Simulation summary

Calculations on hexagonal sodium strontium gallium phosphide (Na3Sr3GaP4) in P6_3mc, no. 186 with the Bethe-Salpeter equation for an X-ray absorption spectrum (on r2SCAN's bands) (remark: at one of P's 2 sites) yield a BSE absorption cross-section at the first P K-edge peak of 0.22 Mb. With the Bethe-Salpeter equation for an X-ray absorption spectrum (on r2SCAN's bands), we obtain for trigonal CsP3O8 in P-3, no. 147 (remark: at one of P's 2 sites) a BSE absorption cross-section at the first P K-edge peak of 0.70 Mb. With the Bethe-Salpeter equation for an X-ray absorption spectrum (on r2SCAN's bands), we obtain for triclinic MgNa3HP2O8 in P-1, no. 2 a BSE absorption cross-section at the first P K-edge peak of 1.11 Mb. Calculations on chalcopyrite ZGP in I-42d, no. 122 with the Bethe-Salpeter equation for an X-ray absorption spectrum (on r2SCAN's bands) yield a BSE absorption cross-section at the first P K-edge peak of 0.29 Mb.